Computed values

1. diamond cubic Si [Fd-3m], Ga on Si's site next to a vacancy of Si, charge -1, spin 1, about C3v symmetry, nucleus: Ga with 3 Si at 2.39 Å, part of the defect, 3.73 Å from the atom with the most spin: DD-PBE0 on HSE06 geometries N↑ − N↓ in the atom's Voronoi cell -0.004 electrons